Computed values

La2LuAlO6 in P4/mmm by r²SCAN → mean electron mass 0.64 electron masses
ordered Zr<sub>0.5</sub>Ti<sub>0.5</sub>Si<sub>2</sub> in F222, +2.4% uniaxial strain along [100] by PET-OMat-S (machine-learned potential) → energy relative to the unstrained cell 6.820 meV/atom, uniaxial stress, positive in tension 5.724 GPa